The reaction C2H5O* + H2O → EtOH + OH* at a full inhibitor layer of ethanol (bound by EtOH → C2H5O* + H*; 5.1 per nm²) on clean C54-TiSi2(001) surface (simulation cell cross-section 1.57 nm²) was studied in rev-vdW-DF2//r2SCAN+rVV10 (remark: r2SCAN+rVV10 missed its lab check on layers' densities and losses; a barrierless path may exist; the reference surface relaxed to a lower form; the saddle may be that of another motion; the slab has a lower form; the surface rearranged as it relaxed), where its reaction barrier from the adsorbed state equals 0.17 eV and its apparent activation energy relative to the separated reactants equals -0.21 eV.
Within rev-vdW-DF2//r2SCAN+rVV10, the reaction C2H3O2* + H2 → AcOH + H* at a full inhibitor layer of acetic acid (bound by AcOH + OH* → C2H3O2* + H2O; 4.1 per nm²) on amorphous MoO3 slab with a surface OH density of 4.1 per nm², modeling the native oxide on molybdenum (simulation cell cross-section 1.46 nm²) (remark: r2SCAN+rVV10 missed its lab check on layers' densities and losses; from a constrained structure, not a true saddle; one patch of a glass that a learned potential made; the reference surface relaxed to a lower form) is found to have a reaction barrier from the adsorbed state of 1.41 eV and an apparent activation energy relative to the separated reactants of 1.34 eV.
The reaction aniline → C6H6N* + H* (by C-H scission) on bare CoSi2(111), ending in a Si-Co-Si trilayer (1.10 nm² cell) was studied in optB88-vdW//r2SCAN+rVV10 (remark: r2SCAN+rVV10 missed its lab check on barriers), where its reaction barrier from the adsorbed state equals 1.06 eV and its apparent activation energy relative to the separated reactants equals -0.01 eV.
The reaction N-H* + Ru(dmbd)(CO)3 → N-Ru(CO)3(dmbd·H)* (Ru(dmbd)(CO)3 = tricarbonyl(2,3-dimethylbutadiene)ruthenium) on Si(100)(2×1) saturated with one NH2/H pair per dimer (all NH2 on one side of the row) (simulation cell cross-section 1.18 nm²) was studied in ωB97M-V//r2SCAN+rVV10 (remark: r2SCAN+rVV10 missed its lab check on barriers; a lower path may exist), where its reaction barrier from the adsorbed state equals 1.82 eV and its apparent activation energy relative to the separated reactants equals 1.16 eV.